DFT results

When a surface Hf atom (bonded to 6 O, and to C of the adsorbate; 1.6 Å below the adsorbate-free surface's top heavy atom) beside intact adsorbed pyrrole on monoclinic HfO2(-111) hydroxylated to 2.3 bridged and 2.3 terminal OH groups/nm² (adsorbed at a surface density of 0.76 × 10¹⁴ per cm²) is calculated with HSE06 ΔSCF on r²SCAN+rVV10 geometries (remark: its lab check passed, but had no case like this; its calibration, in a metal, may not carry over; less sure for a transition metal in a compound), the core-level Hf 4f7/2 binding energy (from the vacuum level of the adsorbate-free surface, calibrated to one measured line) is 21.50 eV. We ran PBEsol ΔSCF on r²SCAN+rVV10 geometries on a Hf atom (in C4H15HfN2O3Si; bonded to 3 O and N, and to 2 O of the surface) of the adsorbed product of the step Hf-O-H* + SiH(NMe2)3 → Hf-O-SiH(NMe2)2* + HNMe2 (earlier: HfCl4 binds at O-H and loses Cl as HCl, then H2O replaces the grafted group's Cl with OH, releasing HCl (three times)) on α-cristobalite SiO2(101) surface with 4.9 single silanol groups per nm² (adsorbed at a surface density of 0.61 × 10¹⁴ per cm²) (remark: its lab check passed, but had no case like this; its calibration, in a metal, may not carry over; the product may have lower forms; less sure for a transition metal in a compound) and found that its core-level Hf 4f7/2 binding energy (from the vacuum level of the adsorbate-free surface, calibrated to one measured line) is 22.19 eV.